Computed values

## CaMo₂Ge₂C (P4/mmm)
DFT (LDA) results
density of states within about 0.4 eV of the Fermi level: 0.477 states/eV per atom

## InAl₃As₃Sb (C2), neutral As-on-Al antisite defect (next to 2 As and 2 Sb), supercell of 48 atoms
DD-RSH-CAM results
computed widest gap near the Fermi level: 0.560 eV
computed gap between filled and empty levels: 0.506 eV

## ZrFe₁₂ (Immm), neutral Fe vacancy (site 3 of 3), supercell of 26 atoms
DFT (r2SCAN) results
mean outward shift of the defect site's first shell of neighbours: -0.023 Å
largest shift of a host atom: 0.150 Å

## Nb2Cr3Al (R-3m), Sn substituting for Al, 1 in 4
DFT (PBEsol) results
density of states within about 0.4 eV of the Fermi level: 0.663 states/eV per atom